Computed values

Calculations on Sc₂Te₃ (space group P3̄1c) with r2SCAN+rVV10 yield a distance to the next valence band of 0.00 eV.